Simulation summary

Compound & Symmetry & Case & Method & Result \\
\hline
Ge1 Si1 & R3̄m, No. 166 & Mg_Ge defect, 1 in 14 & MACE-MPA-0 (machine-learned potential) & substitution energy 1.0 eV \\
normal spinel MgIn₂O₄ & - & V_In⁰ defect, 28-atom cell, from the pure elements & DFT (PBE) & formation energy 7.9 eV \\